[optB88-vdW//r2SCAN+rVV10] amorphous SiO2 surface with an OH density of 4.1 nm⁻², reaction O-H* + Hf(MeCp)2Me2 → O-Hf(MeCp)2Me* + CH4 (Hf(MeCp)2Me2 = dimethylbis(methylcyclopentadienyl)hafnium) at a full inhibitor layer of acetic acid (bound by AcOH + OH* → C2H3O2* + H2O; 3.4 per nm²), less one molecule per cell,, 1.45 nm² surface unit cell (remark: not checked against measurements; an unconfirmed saddle; one patch of a glass that a learned potential made; the slab has a lower form): TS energy relative to separated reactants = -0.40 eV, barrier height measured from the adsorbed state = 0.63 eV, ΔE‡ shift of the TS level by the inhibitor (inhibited − uninhibited, best site on each) = 0.39 eV
[r2SCAN+rVV10] amorphous TiO2 surface with an OH density of 4.1 nm⁻², reaction BuPO3H2 → O2P(OH)Bu* + H* (by O-H scission; BuPO3H2 = butylphosphonic acid), 1.46 nm² surface unit cell (remark: one patch of a glass that a learned potential made): q_Bader of the reacting Ti atom at the transition state = 2.29 e, q_Bader of the reacting H atom at the transition state = 0.65 e
[HSE06 ΔSCF on r2SCAN geometries] β-Si3N4, N interstitial, charge -3, atom: N with 2 Si at 1.64 Å, 4.4 Å from the defect (remark: such values missed their lab check): N 1s binding energy shift with respect to the corresponding site in the pristine bulk = -3.27 eV, N 1s core-level binding energy shift relative to the average over N sites in the perfect crystal = -3.58 eV
[r2SCAN + transition-state theory] H_i defect in amorphous In-Ga-Zn oxide, cation ratio In:Ga:Zn = 4:2:3, 168-atom model no. 3 (remark: a learned potential made the glass; the activation energy is too high, to judge by measurements; corrected for the glass's own relaxation): log10 of the effective defect diffusivity in cm²/s at 100 °C, Fermi level at the conduction band minimum, including trapping at charge -1 = -18.1, log10 of the effective defect diffusivity in cm²/s at 200 °C, Fermi level at the conduction band minimum, including trapping at charge -1 = -14.5, log10 of the effective defect diffusivity in cm²/s at 300 °C, Fermi level at the conduction band minimum, including trapping at charge -1 = -12.1, log10 of the effective defect diffusivity in cm²/s at 400 °C, Fermi level at the conduction band minimum, including trapping at charge -1 = -10.4
[ωB97X-D3(BJ)] gaseous TaCl4(OEt)⁺, doublet, cation of: tetrachloro(ethoxo)tantalum: maximum Hirshfeld net spin (α − β) at any one chlorine centre = 0.50, ethoxy group spin population (Hirshfeld) = 0.00
[PBEsol ΔSCF on r2SCAN+rVV10 geometries] hydroxylated (-111) surface of monoclinic HfO2 with 2.3 terminal and 2.3 bridging OH groups per nm², surface Hf atom (bonded to 6 O, and to O of the adsorbate; 1.8 Å below the adsorbate-free surface's top heavy atom; one of 2 alike) beside reacted acetylacetone (enol) (split into C5H7O2 (on Hf) and H (on O)), areal coverage of 0.76 per square nanometer (remark: its lab check passed, but had no case like this; its calibration, in a metal, may not carry over; other products may be lower; less sure for a transition metal in a compound): Hf 4f7/2 XPS binding energy referred to the vacuum level of the surface before adsorption and calibrated to a single measured peak = 21.09 eV
[HSE06 on r2SCAN+rVV10 geometries] isolated slab with 6 metal-atom layers built from bulk ferroelectric Pca21 ZrO2 in the (001) orientation, 1×2 slab, polar c axis, OH⁻ and H⁺ adsorbed on the positive and negative faces respectively, 2 of each per 53 Å² cell (remark: not checked against measurements; sensitive to the arrangement of H): vacuum level step across the film (positive-polarization side minus negative-polarization side) = 1.01 eV
[r2SCAN+rVV10] H-covered diamond(111), neutral Ge atom on C's site, 0.88 nm² surface cell: mean length of the Ge atom's bonds to the host (in the top atomic layer) = 1.84 Å, mean length of the Ge atom's bonds to the host (in the second atomic layer) = 1.82 Å, mean length of the Ge atom's bonds to the host (in the third atomic layer) = 1.79 Å, mean length of the Ge atom's bonds to the host (in the fourth atomic layer) = 1.77 Å, mean length of the Ge atom's bonds to the host (in the eighth atomic layer) = 1.76 Å